hybrid DFT (HSE06) gives SnSTe in I41md a D(E) averaged from about 0.4 eV below to about 0.4 eV above E_F of 0.237 states/eV per atom. hybrid DFT (HSE06) gives Co substituting for Ni (12-fold site) in CeNi9Si2 in I41/amd (1 in 18) a D(E) averaged from about 0.4 eV below to about 0.4 eV above E_F of 0.443 states/eV per atom.